Calculated properties

formula	space group	theory	remark	formation energy [eV per atom]
W₂MoAl₇Co	Cm	vdW-DF-C09	doubtful: it includes the strain energy of another functional's geometry	-0.13
Sn₂S₃Te	P3m1	vdW-DF3-opt2	-	-0.36